## Ce-substituted Pca2₁ ZrO₂, 12.5% of cation sites, zero external stress, one Zr₂₈Ce₄O₆₄ SQS supercell, one domain, index 1 for the long axis and 3 for the polar axis, pointing along P relative to fluorite
HSE06 hybrid DFT results
remark: not checked against measurements
piezo coefficient d33: -1.9 pm/V
piezo coefficient d31: -4.3 pm/V
piezo coefficient d32: -2.3 pm/V
piezo coefficient d15: -3.8 pm/V
piezo coefficient d24: 7.8 pm/V
clamped-film piezoelectric coefficient d33,f along c: -3.84 pm/V

## ferroelectric Pca2_1 Hf₀.₅Zr₀.₅O₂(001) film sandwiched between Ti-terminated TiN(111) electrodes under short-circuit conditions, 8 cation planes thick, ordered alloy, rock-salt TiN strained to fit the film, abrupt single-domain model, polarization counted from cubic fluorite, polarized from bottom to top, with one O vacancy between cation planes 4 and 5 from the bottom, on a site that is fourfold in the bulk, one per 79 Å², neutral cell, planes counted from the interface that the polarization points away from
r²SCAN+rVV10 results
remark: not checked against measurements; the film became distorted at an interface
Bader charge averaged over the cations in cation plane 1: 2.19 e
Bader charge averaged over the cations in cation plane 2: 2.67 e
Bader charge averaged over the cations in cation plane 3: 2.67 e
Bader charge averaged over the cations in cation plane 4: 2.54 e
Bader charge averaged over the cations in cation plane 5: 2.59 e
Bader charge averaged over the cations in cation plane 6: 2.63 e

## L12 Pd₃Sn in Pm3̄m, cubic, relaxed using the r2SCAN functional
PBEsol + Boltzmann transport with a constant mean free path results
remark: the same calculation in r2SCAN missed its lab check
apparent charge-carrier density from the modulus of the mean Hall constant at 295 K: 0.132 ×10²² cm⁻³
μH/λ at 295 K (mean free path λ in nm): 8.20 cm²/(V s)

## Si, complex of substitutional Au and substitutional N, charge -1, spin 1/2, about Cs symmetry, nucleus: Si with 3 Si at 2.31 to 2.35 Å and 1 Au at 2.38 Å, 2.38 Å from the atom with the most spin, mean of 2 alike
HSE06 hybrid DFT results
remark: the isotropic part lacks core polarization
eigenvalue of A(²⁹Si) closest to zero: -94.3 MHz
middle principal silicon-29 HFC value by magnitude: -95.9 MHz
²⁹Si principal hyperfine coupling constant of largest magnitude: -160 MHz

## bare (100) surface of TiN, ordered monolayer of the phosphonic acid C18H39O3P (R-PO(OH)2 → RPO3* + H2, R = octadecyl), coverage 3.2 molecules nm⁻², 2 per surface cell
r²SCAN+rVV10 on rev-vdW-DF2 geometries results
remark: not checked against measurements
ΔE_rxn per molecule (vs uncoated surface + gas, negative if favourable): -4.82 eV
bare-substrate work function: 2.79 eV

## gas-phase dissociative electron attachment e⁻ + TaCl2(NMe2) → TaCl2⁻ + NMe2
PBE0-D3(BJ)//ωB97X-D3(BJ) results
remark: not checked against measurements; a ground state's spin is unsure
0 K thermochemical threshold energy: 2.54 eV

## amorphous In-Ga-Zn-O (In:Ga:Zn = 10:1:1), In atom (bonded to 5 O at 2.05 to 2.20 Å), defect-free, melt-quenched sample 1
HSE06 on r²SCAN geometries results
remark: such values missed their lab check, which had only other elements; a learned potential made the glass
indium-115 quadrupolar coupling C_Q: -176 MHz

## La2Pd2In in P4/mbm
r2SCAN meta-GGA results
unit-cell edge length a: 7.921 Å
lattice parameter c: 3.963 Å

## orthorhombic Pca2_1 HfO₂:Si with Si on 6.25% of cation sites and the dopants put into adjacent cation planes in turn, the planes normal to the polar phase's c axis, stress-free conditions, Hf₃₀Si₂O₆₄ computational cell, concerted polarization reversal of the whole cell via the tetragonal state
DFT (PBEsol) results
remark: not checked against measurements; the tetragonal structure is distorted
ferroelectric switching energy barrier: 24.6 meV per formula unit
ΔE(reversed − initial), same dopant site occupancy: 0.0 meV per formula unit
switched charge density along c divided by two (Ps): 46.2 μC/cm2

## freestanding (112̄0)-oriented α-Ga₂O₃ (corundum structure, R3̄c) film 5 cation layers thick, Miller indices referred to a 5.0 × 5.0 × 13.4 Å cell, clean surface
one-shot HSE06 on r²SCAN+rVV10 orbitals and geometries results
remark: this method missed its lab check; the k-mesh can miss a band edge
ionization energy from the bulk VBM averaged over both surfaces: 9.16 eV

## CoAl in Pm3̄m, cubic, V_Al–Cl complex, Cl coordination: 8 Co + 1 Al, incl. E_f of the Al vacancy, μ_Cl from Cl₂(g), μ_Al from elemental Al
r²SCAN+rVV10 on rescaled r²SCAN geometries results
remark: not checked against measurements; run without spin, though r2SCAN would give the crystal moments
solution energy E_sol excluding zero-point energy: 5.28 eV
solution energy E_sol with r²SCAN ZPE: 5.30 eV

## Si–Ge bond cleavage in SiH₃-GeH₃ (a cluster model of SiGe) by HF₂⁻ in aqueous solution, associative attack at 1 molar etchant, with 3 more water molecules included explicitly
PBE0-D3(BJ)/SMD//B3LYP-D4 results
remark: this method missed its lab check
relative Gibbs energy of the pre-reactive complex (25 °C, separated reactants as zero): 29.7 kJ mol⁻¹
relative Gibbs energy of TS1 (Si-F formation, 25 °C, separated reactants taken as zero): 61.5 kJ mol⁻¹
relative free energy ΔG of the adduct IM1 at 25 °C (separated reactants taken as zero): 54.8 kJ mol⁻¹
ΔG(IM2) relative to isolated reactants (bond cleaved, new group on central atom, T = 25 °C): 74.6 kJ mol⁻¹
TS3 Gibbs energy vs. free reactants (2 H transfers, 25 °C): 84.6 kJ mol⁻¹
ΔG of the product complex vs. separated reactants (25 °C): -37.7 kJ mol⁻¹

## amorphous Al2O3 between TiN(001) electrodes with 5.2 more O per nm², O atom (bonded to 2 Al at 1.73 to 1.75 Å with an angle of 145°; 4.1 Å into the amorphous Al2O3 from the electrode's outer plane) in a stack
LAK ΔSCF on r²SCAN geometries results
remark: atoms' shifts narrowly missed their lab check; one small model of the interface; the stack has a lower, rebuilt form; the oxide's binding energies are probably too high
BE(O 1s) from the Fermi level after calibration against a single measured line: 529.68 eV

## amorphous In-Ga-Zn-O (In:Ga:Zn = 4:1:1), In atom (bonded to 6 O at 2.11 to 2.49 Å), defect-free, melt-quenched sample 2
HSE06 on r²SCAN geometries results
remark: such values missed their lab check, which had only other elements; a learned potential made the glass; the sign means little, as η is near 1
indium-115 quadrupolar coupling C_Q: 166 MHz

## the gas-phase dissociative electron attachment e⁻ + RuCpH(CO) → RuCp(CO)⁻ + H
ωB97M-V//ωB97X-D3(BJ) results
remark: not checked against measurements
0 K thermochemical threshold energy: 1.89 eV

## SiCl₂F on Si-terminated MnP-type RhSi(011), axes b < a < c
rev-vdW-DF2 results
remark: some starts fell apart, so it may be short-lived
shortest Si–Rh bond length between adsorbate and surface: 2.32 Å
F–Si bond length in the adsorbate: 1.62 Å
Si–Cl bond length in the adsorbate: 2.10 Å

## unsupported 8-cation-layer ZrO₂ (001) slab cleaved from the monoclinic P21/c phase, 2 H₂O(ads) per side per cell, cell area 27 Å²
PBEsol on r²SCAN+rVV10 geometries results
remark: not checked against measurements; sensitive to the arrangement of H
magnitude of the vacuum-level step across the film: 0.01 eV

## O_i in an amorphous-Al₂O₃ stack bounded by W(110) electrodes, with 6.2 more O atoms per nm², 8.6 Å from the electrode's outer plane at interface 1, in the amorphous Al₂O₃, 8.8×10¹³ per cm²
LAK results
remark: one site in one model; includes a wider rearrangement of the stack; a lone defect's would differ; only one void was searched; not checked against measurements
defect formation energy for electrons exchanged with the electrode Fermi level, with respect to O₂ molecules: -3.91 eV

## Si2N2O in Cmc21, vacancy of N next to interstitial H, charge -2, atom: Si with 1 H at 1.56 Å, 1 O at 1.78 Å, 2 N at 1.93 to 2.01 Å and 2 Si at 2.35 to 2.38 Å, 1.1 Å from the defect
HSE06 ΔSCF on r²SCAN geometries results
remark: such values missed their lab check; the frozen core may make Si's shifts 10 to 20% too large
Si 2p binding energy shift with respect to the pristine bulk: -3.02 eV

## cubic BAs in F4̄3m, cubic, Mo atom occupying a B lattice site, q = +1, S = 2/2, without phonon–carrier scattering, n_def = 1×10²⁰ cm⁻³
r²SCAN + T-matrix and Boltzmann transport results
remark: this method missed its lab check on dopants that give free carriers; leaves out scattering by the defect's spin or reorientation
phononic thermal conductivity kph at 200 K: 147 W/mK
phononic thermal conductivity kph at 400 K: 99.9 W/mK
phononic thermal conductivity kph at 600 K: 81.4 W/mK

## gaseous HfCpH2⁻, singlet, anion of: (cyclopentadienyl)dihydridohafnium
PBE0-D3(BJ)//ωB97X-D3(BJ) results
remark: a ground state's spin is unsure
ΔE(singlet → triplet) excluding zero-point energy: -0.09 eV

## InGaZnO₄ (amorphous, low density, 4.75 g/cm³), Ga atom (bonded to 4 O; 2.29 Å from the defect) at an O vacancy (charge +2; the missing O was bonded to 2 In and 1 Ga; nearest metals In at 2.2 Å, Ga at 2.3 Å, Zn at 2.8 Å and In at 3.3 Å)
LAK on r²SCAN geometries results
remark: such values missed their lab check; a learned potential made the glass; includes a lasting rearrangement of the glass
⁷¹Ga quadrupolar coupling constant C_Q: 25.5 MHz

## gaseous Co(CO)(NO)(PH3), name: carbonyl(nitrosyl)(phosphine)cobalt
binary-encounter-Bethe (BEB) theory on Hartree-Fock orbitals with an ωB97M-V threshold results
remark: not checked against measurements; its ionization threshold is unsure; Hartree-Fock's electronic state may differ from DFT's; spin-contaminated
total ionization cross section at an incident electron energy of 50 eV: 10.4 Å²
total ionization cross section at an incident electron energy of 70 eV: 11.6 Å²
total ionization cross section at an incident electron energy of 100 eV: 11.9 Å²
total ionization cross section at an incident electron energy of 200 eV: 10.3 Å²
total ionization cross section at an incident electron energy of 500 eV: 6.55 Å²
total ionization cross section at an incident electron energy of 1000 eV: 4.12 Å²

## N(CH₃)₃ adlayer on the Ru(0001) surface, surface cell area 1.02 nm²
rev-vdW-DF2 results
Φ at 1.0 adsorbates per nm²: 4.12 eV
average Bader charge per adsorbate at a coverage of 1.0 nm⁻²: 0.08 e
Φ at 2.0 adsorbates per nm²: 3.41 eV
average Bader charge per adsorbate at a coverage of 2.0 nm⁻²: 0.03 e
Φ at 2.9 adsorbates per nm²: 2.95 eV
average Bader charge per adsorbate at a coverage of 2.9 nm⁻²: 0.00 e

## amorphous Ga-Zn oxide (Ga:Zn = 5:1), Zn atom (bonded to 4 O at 1.93 to 2.32 Å), defect-free, quenched sample 1
r2SCAN meta-GGA results
remark: such values missed their lab check; a learned potential made the glass
⁶⁷Zn quadrupole coupling C_Q (eQV_zz/h): 28.8 MHz
electric field gradient asymmetry parameter: 0.27

## one Sb atom on free-standing monolayer 1H-MoS2 with two neighbouring empty S columns
RPBE on r²SCAN+rVV10 geometries results
remark: not checked against measurements; leaving the opening costs more
activation energy for penetration of the sheet from the site where it lands: 3.14 eV

## CHCCHO on Cu(111)
detailed balance with unit sticking on optB88-vdW//rev-vdW-DF2 results
remark: the same calculation in rev-vdW-DF2 missed its lab check on binding energies
log₁₀ of the desorption rate coefficient in s⁻¹ at 200 °C: 1.0
log₁₀ of the desorption rate coefficient in s⁻¹ at 300 °C: 4.0
log₁₀ of the desorption rate coefficient in s⁻¹ at 400 °C: 6.1

## the aqueous oxidation of the Si-Si bond of Si(GeH3)(SiH3)(OH)-SiH3 (a cluster model of SiGe) by peracetic acid, 3 further explicit waters, etchant at 1 mol/L, multistep oxidation
r²SCAN-D4/SMD//B3LYP-D4 results
remark: this method missed its lab check
relative Gibbs energy of the pre-reactive complex (25 °C, separated reactants as zero): 20.0 kJ mol⁻¹
Gibbs activation energy ΔG‡ of TS1 measured from the separate reactants (2 H transfers with formation of the Si-O bond, 25 °C): 66.4 kJ mol⁻¹
relative free energy ΔG of the adduct IM1 at 25 °C (separated reactants taken as zero): 59.6 kJ mol⁻¹
G_rel of the 2nd TS (H transfer, 25 °C, reference: reactants at infinite separation): 64.3 kJ mol⁻¹
relative Gibbs energy of the adduct INT2 (25 °C, separated reactants as zero): 62.7 kJ mol⁻¹
Gibbs energy of the third transition state relative to the separated reactants (Si-O forms, Si-Si breaks, O-O breaks and 3 H transfers, 25 °C): 51.3 kJ/mol

## one HF molecule on free-standing graphene with a divacancy
r²SCAN+rVV10 results
remark: r2SCAN+rVV10 missed its lab check on the few such cases measured; bonds of the sheet break open; one such state, which may not be the lowest
energy relative to the free gas (dissociated and chemisorbed): -1.34 eV

## isolated Y atom on unsupported graphene with a divacancy whose rim has 4 C sites occupied by N, at its landing site
r²SCAN+rVV10 results
Bader charge of Y: 2.05 e
atomic moment of yttrium by Hirshfeld analysis: 0.00 Bohr magnetons
total magnetisation: 0 Bohr magnetons
d_min(Y–N): 2.19 Å
d_min(Y–C): 2.83 Å

## PtPb₂ in I4/mcm, tetragonal, relaxed using the r2SCAN functional
r²SCAN + spin-orbit coupling results
ρ₀λ product along a (constant mean free path approximation): 13.7 ×10⁻¹⁶ Ω m²
product of bulk resistivity and electron mean free path for current along c, with constant mean free path: 20.8 ×10⁻¹⁶ Ω m²
ρλ (constant λ, from direction-averaged σ): 15.5 ×10⁻¹⁶ Ω m²

## gaseous Ni(NH3), name: amminenickel
binary-encounter-Bethe (BEB) theory on Hartree-Fock orbitals with an ωB97M-V threshold results
remark: not checked against measurements; its ionization threshold is unsure; Hartree-Fock's electronic state may differ from DFT's; a ground state's spin is unsure; spin-contaminated
total ionization cross section at an incident electron energy of 50 eV: 7.20 Å²
total ionization cross section at an incident electron energy of 70 eV: 7.40 Å²
total ionization cross section at an incident electron energy of 100 eV: 7.23 Å²
total ionization cross section at an incident electron energy of 200 eV: 6.13 Å²
total ionization cross section at an incident electron energy of 500 eV: 4.02 Å²
total ionization cross section at an incident electron energy of 1000 eV: 2.59 Å²